Simulation summary

When rhombohedral Y2Sc [#160] is calculated with r²SCAN, the absorption cross section per unit volume of a small sphere in water from 400 to 700 nm is 20 μm²/μm³ and the absorption cross section per unit volume of a small sphere in water from 700 to 1350 nm is 5.2 μm²/μm³.

When TaAl3 [I4/mmm] is calculated with r²SCAN, the electric field gradient Vzz at Ta is -10.8 ×10²¹ V/m², the Ta quadrupolar asymmetry parameter ηQ is 0.00, the abs(CQ) for Ta is 828 MHz and the highest Ta NQR frequency is 177 MHz.

When tetragonal BaCo2P2 [#139] is calculated with r2SCAN with spin–orbit coupling, the magnetic anisotropy energy density is -0.30 MJ/m³, the magnetic anisotropy ΔE is -0.084 meV per magnetic atom and the μ₀M_spin is 0.13 T.

We ran r2SCAN+rVV10 on orthorhombic AuIn2Te [#31] and found that its ε2^inter(0.5 eV) is 33, its ε2^inter(0.75 eV) is 38, its ε2^inter(1 eV) is 42, its ε2^inter(1.25 eV) is 32, its ε2^inter(1.5 eV) is 30 and its ε2^inter(2 eV) is 23.

We ran r2SCAN+rVV10 on monoclinic Ca2PdSb2 [#12] and found that its Drude plasma frequency is 3.00 eV, its r.m.s. Fermi speed is 4.21 ×10⁵ m/s, its product of resistivity and mean free path is 26.3 ×10⁻¹⁶ Ω m², its smallest principal plasma frequency is 2.04 eV, its ħω_p (max) is 4.04 eV and its ρλ along the most favorable axis is 15.3 ×10⁻¹⁶ Ω m².

We ran HSE06 on Mg2Ni12Si7 [P-6] and found that its calculated E_gap is 0.00 eV.

We ran r2SCAN+U+rVV10 on monoclinic ZnFe2Cl8 [#12] and found that its mean Zn Bader volume is 10.3 Å³, its mean Fe Bader volume is 11.1 Å³ and its mean Cl Bader volume is 30.5 Å³.

We ran r²SCAN on tetragonal La2MgCoZn [#123] and found that its abs(CQ) for Mg is 8.94 MHz, its highest Mg NQR frequency is 2.68 MHz, its electric field gradient Vzz at Co is -14.1 ×10²¹ V/m², its Co quadrupolar asymmetry parameter ηQ is 0.00, its abs(CQ) for Co is 144 MHz and its highest Co NQR frequency is 30.8 MHz.

We ran r2SCAN shifted to the HSE06 gap on monoclinic SrB2O2(OH)4 [#15] and found that its direct absorption onset at α = 1 μm⁻¹ is 7.59 eV, its calculated optical absorption onset relative to Eg is 0.36 eV, its direct absorption onset at α = 10 μm⁻¹ is 8.29 eV, its direct absorption coefficient at 589 nm is 0.00 per μm and its η_max of an ideal 0.5 μm thick solar cell (direct transitions only) is 0.0 %.

When hexagonal CoNb4S8 [#194] is calculated with r²SCAN (remark: metallic, and in good metals electrons carry most of the heat), the B/G is 1.32, the P-wave velocity VP is 5.59 km s⁻¹, the shear-wave speed cs is 3.43 km s⁻¹, the mean sound velocity vm is 3.79 km s⁻¹, the T_Debye is 432 K and the κL,min is 1.0 W/(m K).

When RbUO3Br [P21/m] is calculated with r²SCAN, the mean Rb Bader volume is 27.6 Å³, the mean U Bader volume is 15.3 Å³, the mean O Bader volume is 16.6 Å³ and the mean Br Bader volume is 40.3 Å³.

We ran r2SCAN+U on MgV4O8 [Cm] and found that its band-gap shift per unit pressure is -11.9 meV/GPa, its calculated volume deformation potential of the band gap aV is 1.60 eV, its calculated hydrostatic deformation potential of the lowest direct gap (dE/d ln V) is 2.21 eV, its d ln M/d ln V is 0.21 and its hydrostatic bulk modulus is 134 GPa.

When V6GeAs [Pm-3] is calculated with r²SCAN, the vanadium 3d occupation number per atom is 4.1, the occupied V 3d band center relative to the Fermi level is -1.47 eV, the germanium 4s occupation number per atom is 1.3, the occupied Ge 4s band center relative to the Fermi level is -9.71 eV, the germanium 4p occupation number per atom is 3.3 and the occupied Ge 4p band center relative to the Fermi level is -3.57 eV.

We ran r2SCAN+rVV10 on trigonal Hg3HfTe2F6 [#164] and found that its effective mass of electrons is 0.61 m₀.

When tetragonal BaPdSb [#109] is calculated with r2SCAN+rVV10, the ε2^inter(0.5 eV) is 25, the ε2^inter(0.75 eV) is 19, the ε2^inter(1 eV) is 14, the ε2^inter(1.25 eV) is 11, the ε2^inter(1.5 eV) is 11 and the ε2^inter(2 eV) is 7.8.

When orthorhombic Na2MnBr2Cl2 [#65] is calculated with HSE06, the calculated E_gap is 4.58 eV.